Calculated properties

According to r2SCAN, Cs5HF4 (space group I4/m, no. 87) has a calculated largest energy gap near the Fermi level of 3.641 eV and a calculated HOMO-LUMO gap of 3.641 eV.
According to HSE06, the Br(Te) defect in RbK2TeH (space group P4/mmm, no. 123) (1 in 8) has a calculated largest energy gap near the Fermi level of 2.434 eV, a calculated HOMO-LUMO gap of 0.675 eV, a net spin magnetisation per cell of 1 μ_B and a maximum local spin moment of 0.014 μ_B.
According to HSE06, CdHg4Zn3Te8 (space group Cmm2, no. 35) has a calculated largest energy gap near the Fermi level of 0.841 eV and a calculated HOMO-LUMO gap of 0.841 eV.
At the DD-r2SCANH level, β-Al2TiO5 (space group Cmcm) shows a calculated largest energy gap near the Fermi level of 5.937 eV and a calculated HOMO-LUMO gap of 5.937 eV.
At the HSE06 level, the N(O) defect (site 1 of 2) in Na3Ca2TaO6 (space group Fddd, no. 70) (1 in 12) shows a calculated largest energy gap near the Fermi level of 2.461 eV, a calculated HOMO-LUMO gap of 2.413 eV, a net spin magnetisation per cell of 1 μ_B and a maximum local spin moment of 0.704 μ_B.
According to sX-LDA, the neutral V(I) defect in K2TeI4 (space group I4/mmm, no. 139) (28-atom cell) has a calculated largest energy gap near the Fermi level of 1.116 eV, a calculated HOMO-LUMO gap of 1.116 eV, a net spin magnetisation per cell of 1 μ_B and a maximum local spin moment of 0.534 μ_B.
At the DD-r2SCANH level, the Pb(Ag) defect in RbAgZnSe2 (space group C2/m, no. 12) (1 in 6) (remark: doubtful) shows a calculated largest energy gap near the Fermi level of 1.669 eV.
At the HSE06 level, the Lu(La) defect in orthorhombic LaYO3 (space group Pnma, no. 62) (25% Lu) shows a calculated largest energy gap near the Fermi level of 6.022 eV and a calculated HOMO-LUMO gap of 6.022 eV.
At the HSE06 level, Y3CoAlS7 (space group P63) (remark: doubtful: the k-points may have missed a band edge, or a crossing of bands) shows a calculated largest energy gap near the Fermi level of 1.144 eV and a calculated HOMO-LUMO gap of 1.144 eV.
At the HSE06 level, the Re(Ga) defect (site 2 of 2) in CaGa4O7 (space group C2/c, no. 15) (1 in 8) shows a calculated largest energy gap near the Fermi level of 2.336 eV, a calculated HOMO-LUMO gap of 1.660 eV and a net spin magnetisation per cell of 2 μ_B.
At the r2SCAN+D4 level, Ga substituting for In (site 1 of 4) in a sheet of In4Se3S (12.5% Ga) shows a calculated largest energy gap near the Fermi level of 2.051 eV and a calculated HOMO-LUMO gap of 2.051 eV.
In the lab, ZnSiP2 (I-42d) shows a band gap of 2.07 eV (chalcopyrite). According to MS-PBEl, chalcopyrite ZnSiP2 (space group I-42d) has a calculated largest energy gap near the Fermi level of 1.611 eV and a calculated HOMO-LUMO gap of 1.611 eV.